First-principles data

When gaseous ReO3(OiPr) is calculated with PBE0-D3(BJ), the dipole moment is 4.86 D, the HOMO energy level is -9.34 eV, the calculated energy difference between the LUMO and the HOMO is 6.86 eV, the ZPE correction to the electronic energy is 285.0 kJ/mol, the S°_298 is 416 J/(mol K) and the harmonic wavenumber of the strongest infrared band is 1020 1/cm.
When gaseous [SnBr2]2 is calculated with PBE0-D3(BJ), the dipole moment is 2.11 D, the HOMO energy level is -7.43 eV, the calculated energy difference between the LUMO and the HOMO is 5.02 eV, the ZPE correction to the electronic energy is 8.7 kJ/mol, the S°_298 is 478 J/(mol K) and the harmonic wavenumber of the strongest infrared band is 159 1/cm.
When gaseous MoH(cyclo[CH2CHCHCHCHCHCH])(OC6H5)(CO)2 is calculated with ωB97X-D3(BJ) (remark: a species has a lower, rearranged form), the dipole moment is 4.54 D.
When gaseous CH3SiCl(CH3)SiH3 is calculated with ωB97X-D3(BJ), the dipole moment is 2.16 D.
We ran PBE0-D3(BJ) on gaseous Zr(NMe2)3(NSi2H6) (NSi2H6: disilylamido) and found that its dipole moment is 2.73 D, its HOMO energy level is -6.25 eV, its calculated energy difference between the LUMO and the HOMO is 5.87 eV, its ZPE correction to the electronic energy is 789.0 kJ/mol, its S°_298 is 658 J/(mol K) and its harmonic wavenumber of the strongest infrared band is 982 1/cm.
We ran ωB97M-V without VV10//ωB97X-D3(BJ) on gaseous TeO2F (name: fluorodioxotellurium) and found that its dipole moment is 3.92 D.
We ran ωB97M-V without VV10//ωB97X-D3(BJ) on gaseous GaH3(PMe3) (name: trihydrido(trimethylphosphine)gallium) and found that its dipole moment is 5.83 D.
We ran PBE0-D3(BJ) on gaseous WCl3(NH2)3 and found that its dipole moment is 7.38 D, its HOMO energy level is -8.02 eV, its calculated energy difference between the LUMO and the HOMO is 4.73 eV, its ZPE correction to the electronic energy is 222.3 kJ/mol, its S°_298 is 424 J/(mol K) and its harmonic wavenumber of the strongest infrared band is 687 1/cm.
When a pair of neutral S and K atoms in vacuum (lowest-lying state found, taken as positive with the positive pole at K) is calculated with scalar-relativistic r²SCAN, the dipole moment at R = 0.45 Å is 3.27 D, the dipole moment at R = 0.5 Å is 3.06 D, the dipole moment at R = 0.6 Å is 3.08 D, the dipole moment at R = 0.7 Å is 2.36 D, the dipole moment at R = 0.8 Å is 1.91 D and the dipole moment at R = 0.9 Å is 1.88 D.
We ran scalar-relativistic r²SCAN on a pair of neutral P and La atoms in vacuum (lowest-lying state found, taken as positive with the positive pole at La) and found that its dipole moment at R = 2 Å is 5.74 D and its dipole moment at R = 2.2 Å is 7.12 D.
We ran scalar-relativistic r²SCAN on a pair of neutral Li and Zr atoms in vacuum (lowest-lying state found, taken as positive with the positive pole at Zr) and found that its dipole moment at R = 0.35 Å is 0.71 D, its dipole moment at R = 0.4 Å is 0.14 D, its dipole moment at R = 0.45 Å is 0.27 D, its dipole moment at R = 0.5 Å is 0.45 D, its dipole moment at R = 0.6 Å is 0.84 D and its dipole moment at R = 0.7 Å is 1.29 D.
We ran scalar-relativistic r²SCAN on an isolated pair of neutral Be and Mn atoms (lowest electronic state found, positive if the Mn end is positive) and found that its dipole moment at R = 1.4 Å is 1.88 D, its dipole moment at R = 1.5 Å is 1.78 D, its dipole moment at R = 1.6 Å is 1.67 D, its dipole moment at R = 1.8 Å is 1.54 D, its dipole moment at R = 2 Å is 1.63 D and its dipole moment at R = 2.2 Å is 1.68 D.
When gaseous CoH(OH)(CO)3 is calculated with ωB97X-D3(BJ), the dipole moment is 2.28 D.
We ran PBE0-D3(BJ) on gaseous Pd(triaz)2 (triaz: 1,3-diisopropyltriazenido) and found that its dipole moment is 0.16 D, its HOMO energy level is -5.98 eV, its calculated energy difference between the LUMO and the HOMO is 4.93 eV, its ZPE correction to the electronic energy is 1076.6 kJ/mol, its S°_298 is 674 J/(mol K) and its harmonic wavenumber of the strongest infrared band is 1407 1/cm.
When a pair of neutral Mn and Ba atoms in vacuum (lowest-lying state found, taken as positive with the positive pole at Ba) is calculated with scalar-relativistic r²SCAN, the dipole moment at R = 1.3 Å is 0.34 D, the dipole moment at R = 1.4 Å is 0.45 D, the dipole moment at R = 1.5 Å is 0.62 D, the dipole moment at R = 1.6 Å is 0.95 D, the dipole moment at R = 1.8 Å is 5.35 D and the dipole moment at R = 2 Å is 5.60 D.
We ran scalar-relativistic r²SCAN on a pair of neutral Be and Ne atoms in vacuum (lowest-lying state found, taken as positive with the positive pole at Ne) and found that its dipole moment at R = 0.6 Å is 3.94 D, its dipole moment at R = 0.7 Å is 3.95 D, its dipole moment at R = 0.8 Å is 3.97 D, its dipole moment at R = 0.9 Å is 3.99 D, its dipole moment at R = 1 Å is 4.01 D and its dipole moment at R = 1.1 Å is 4.00 D.